Simulation summary

[r²SCAN] cubic CoPd3 [Pm-3m, #221]: unscreened plasma energy of the conduction electrons = 6.26 eV, lowest bulk plasmon energy = 7.73 eV, negative of the ratio of the real to the imaginary part of the permittivity at 633 nm = 0.56, solar absorptance α_s (opaque) = 30 %, VLT (10 nm film) = 20 %, average interband contribution to Im(ε) in the 800–2500 nm range = 36
[r2SCAN shifted to the HSE06 gap] tetragonal LiCmF4 [I4_1/a, #88]: refractive index perpendicular to the c axis at 589 nm = 1.53, refractive index along the c axis at 589 nm = 1.55
[r²SCAN] Sc3Zn2Ga4 [C2/m]: n(Ga 4p) per atom summed over filled states = 2.7, centroid of the occupied Ga 4p PDOS (E_F = 0) = -3.07 eV
[r²SCAN] CrThN2 [P4/mmm]: D(E_F) with spin-orbit interaction = 0.55 per eV per atom
[r²SCAN] tetragonal TiCuSn4 [P4/mcc, #124]: saturation magnetisation μ_0M_s = 0.11 T, spin polarisation at the Fermi level = -8 %
[r2SCAN+rVV10] orthorhombic C7H7IO [Pca2_1, #29]: calculated lowest direct energy gap with spin–orbit effects = 3.57 eV
[r2SCAN+rVV10] triclinic Ca(BC4N4)2·3H2O [P-1, #2]: n(B 2p) per atom summed over filled states = 2.3, occupied B 2p band center relative to the valence band maximum = -5.33 eV, n(C 2p) per atom summed over filled states = 2.5, occupied C 2p band center relative to the valence band maximum = -2.62 eV, n(O 2p) per atom summed over filled states = 5.1, occupied O 2p band center relative to the valence band maximum = -2.63 eV
[r²SCAN] trigonal RhCu3Al6 [P3m1, #156]: shear modulus μ = 84.4 GPa, tensile modulus = 207 GPa, Poisson ratio (ν) = 0.23, crystallographic density D_x = 5.11 g/cc, bulk modulus under hydrostatic loading = 127 GPa, elastic anisotropy index Aᵁ = 0.21
[r²SCAN] cubic Ba2SnSbO6 [Fm-3m, #225]: shear modulus μ = 87.6 GPa, tensile modulus = 219 GPa, Poisson ratio (ν) = 0.25, crystallographic density D_x = 6.90 g/cc, bulk modulus under hydrostatic loading = 147 GPa, elastic anisotropy index Aᵁ = 0.01
[r²SCAN] rhombohedral Ca3La [R-3m, #166]: calculated band gap = 0.0 eV
[r2SCAN+rVV10] monoclinic K2EuP2S7 [C2, #5]: magnetization M = 0.5 Bohr magnetons per atom
[r²SCAN] orthorhombic KNiPu2S4 [Cmcm, #63]: resistivity–mean free path product along the worst axis = 195 ×10⁻¹⁶ Ω m², current spin polarization = 100 %
[r²SCAN] tetragonal Pd5SnSe [P4/mmm, #123]: optical absorption per unit volume of a small spherical particle in water between 400 and 700 nm = 20 μm²/μm³, optical absorption per unit volume of a small spherical particle in water between 700 and 1350 nm = 5.0 μm²/μm³
[r²SCAN] tetragonal CoNi2PdN [P4/mmm, #123]: Co–N nearest-neighbor distance = 1.87 Å, Ni–N nearest-neighbor distance = 1.90 Å, Ni–Pd nearest-neighbor distance = 2.66 Å
[r2SCAN+U] CsRb2MoF6 [P21/c]: formation energy per atom = -3.0 eV atom⁻¹
[r²SCAN] Hf2InC MAX phase: color coordinate L* = 75, color coordinate a* = 0.00, b* = 0.00, CIELAB chroma = 1